A neutral Hf interstitial in HfZrSn2S8 in I-4m2 (24-atom cell, from the pure elements) was studied in vdW-DF3-opt2 (remark: doubtful: it includes the strain energy of another functional's geometry), where its formation energy E_f equals -1.7 eV.
A neutral Ir vacancy in Ba2IrCu in R3m (28-atom cell, from the pure elements) was studied in PET-OMat-S (machine-learned potential), where its formation energy E_f equals 0.3 eV.